Calculated properties

a regular Si-O bond near the interface of SiO2 on Si(001), 0.7 Å into the amorphous SiO2 from interface 1, total charge 0, reaction: among the atoms of Si-O + HF, a step that breaks F-H and forms Si-F and O-H | r2SCAN + transition-state theory with a kT/h prefactor (remark: one path at one site in one model; a more direct path may be much lower; the reactants have a lower arrangement; not checked against measurements) | log10 of the zero-point-corrected forward rate per second (at 125 °C): 2.4 | log10 of the zero-point-corrected forward rate per second (at 400 °C): 6.9
Ge DB backed by three Ge atoms near the Ge(001)/GeO2 interface, 0.9 Å into the Ge from interface 1, total charge +1, reaction: Ge-H → bare Ge + H in a nearby bond | HSE06 + transition-state theory with a kT/h prefactor (remark: one path at one site in one model; a carrier stays in the bands, so the reacting atoms have another charge; not checked against measurements) | log10 of the zero-point-corrected forward rate per second (at 125 °C): -12.0 | log10 of the zero-point-corrected forward rate per second (at 400 °C): -1.6 | log10 of the zero-point-corrected reverse rate per second (at 125 °C): 4.5 | log10 of the zero-point-corrected reverse rate per second (at 400 °C): 8.1
O vacancy near the SiO2/Si0.75Ge0.25(001) interface, with Si0.75Ge0.25 strained to Si, 5.7 Å into the amorphous SiO2 from interface 1, total charge 0, reaction: Si-Si + HF → Si-F + H-Si | HISS + transition-state theory with a kT/h prefactor (remark: one path at one site in one model; an end point may not be fully relaxed; the reactants have a lower arrangement; not checked against measurements) | log10 of the zero-point-corrected forward rate per second (at 125 °C): -2.2 | log10 of the zero-point-corrected forward rate per second (at 400 °C): 4.2
Si_2O≡Si dangling bond near the Si(001)/Al2O3 interface, 0.6 Å into the Si from interface 2, the lower (001) face of Si against Al2O3, total charge 0, reaction: Si-H + HF → Si-F + H2 | HSE06 + transition-state theory with a kT/h prefactor (remark: one path at one site in one model; r2SCAN's zero-point terms may not suit the hybrids; not checked against measurements) | log10 of the zero-point-corrected forward rate per second (at 125 °C): 6.9 | log10 of the zero-point-corrected forward rate per second (at 400 °C): 9.6 | log10 of the zero-point-corrected reverse rate per second (at 125 °C): -7.6 | log10 of the zero-point-corrected reverse rate per second (at 400 °C): 1.0
a regular Hf-O bond near the interface of HfO2 on Si(001), 1.7 Å into the amorphous HfO2 from interface 1, the upper (001) face of Si against HfO2, total charge 0, reaction: among the atoms of Hf-O + H2O, a step that breaks Si-O, Hf-O and O-H and forms Si-O, Si-O and O-H | r2SCAN + transition-state theory with a kT/h prefactor (remark: one path at one site in one model; a more direct path may be much lower; more than one step, with one saddle converged; not checked against measurements) | log10 of the zero-point-corrected forward rate per second (at 125 °C): -5.9 | log10 of the zero-point-corrected forward rate per second (at 400 °C): 2.0
near-interfacial In DB backed by one O and two P in the Al2O3/InP(001) heterostructure (In-terminated substrate), 0.5 Å into the InP from interface 1, the upper cation-terminated (001) face of InP against Al2O3, total charge 0, reaction: In-H → bare In + H in a nearby bond | r2SCAN + transition-state theory with a kT/h prefactor (remark: one path at one site in one model; the bonds that change differ from those named; not checked against measurements) | log10 of the zero-point-corrected forward rate per second (at 125 °C): -3.7 | log10 of the zero-point-corrected forward rate per second (at 400 °C): 3.3 | log10 of the zero-point-corrected reverse rate per second (at 125 °C): 7.2 | log10 of the zero-point-corrected reverse rate per second (at 400 °C): 9.8
Si• dangling bond, back-bonded to C, C and O, near the SiO2/3C-SiC(001) interface, 0.8 Å into the 3C-SiC from interface 1, total charge 0, reaction: Si• + HF → Si-F + H | r2SCAN+rVV10 + transition-state theory with a kT/h prefactor (remark: one path at one site in one model; the released atom ends up bonded, not free; not checked against measurements) | log10 of the zero-point-corrected forward rate per second (at 125 °C): -4.9 | log10 of the zero-point-corrected forward rate per second (at 400 °C): 2.6
threefold-coordinated Si atom with one dangling bond and three C neighbours, near the interface between Al2O3 and 4H-SiC(0001), 0.9 Å into the 4H-SiC from interface 1, the Si face, (0001), of 4H-SiC against Al2O3, total charge 0, reaction: Si-H + H′2 → Si-H′ + HH′ | RPBE + transition-state theory with a kT/h prefactor (remark: one path at one site in one model; the same calculation in HSE06 missed its lab check) | log10 of the zero-point-corrected forward rate per second (at 125 °C): -7.7 | log10 of the zero-point-corrected forward rate per second (at 400 °C): 1.0 | log10 of the zero-point-corrected reverse rate per second (at 125 °C): -7.4 | log10 of the zero-point-corrected reverse rate per second (at 400 °C): 1.1
O vacancy near the interface of HfO2/SiO2 on Si(001) (model 2), 2.6 Å into the amorphous SiO2 from interface 1, the upper (001) face of Si against SiO2, total charge 0, reaction: Si-Si + H2O → Si-OH + H-Si | HISS + transition-state theory with a kT/h prefactor (remark: one path at one site in one model; may include a change elsewhere in the stack; not checked against measurements) | log10 of the zero-point-corrected forward rate per second (at 125 °C): 0.8 | log10 of the zero-point-corrected forward rate per second (at 400 °C): 6.0 | log10 of the zero-point-corrected reverse rate per second (at 125 °C): -34.1 | log10 of the zero-point-corrected reverse rate per second (at 400 °C): -14.7
V_O near the interface of orthorhombic HfO2 with its (100) face on amorphous SiO2, 1.9 Å into the amorphous SiO2 from interface 1, total charge 0, reaction: Si-Si + H2O → Si-OH + H-Si | HSE06 + transition-state theory with a kT/h prefactor (remark: one path at one site in one model; the bonds that change differ from those named; not checked against measurements) | log10 of the zero-point-corrected forward rate per second (at 125 °C): -14.2 | log10 of the zero-point-corrected forward rate per second (at 400 °C): -2.9 | log10 of the zero-point-corrected reverse rate per second (at 125 °C): -8.9 | log10 of the zero-point-corrected reverse rate per second (at 400 °C): 0.2